Simulation summary

When Ba2 Ga6 Ir1 Ru1 [Fm-3m] is calculated with r²SCAN, the E_f is -0.55 eV per atom.
When Ba12Pt5Au [C2/m] is calculated with r2SCAN+rVV10, the E_f is -0.65 eV per atom.
We ran r2SCAN+U on Bi2 Mn1 O8 Pd3 [P-1] and found that its E_f is -1.20 eV per atom.
When Ba1 F12 Sb2 [P-1] is calculated with r2SCAN+rVV10, the E_f is -2.94 eV per atom.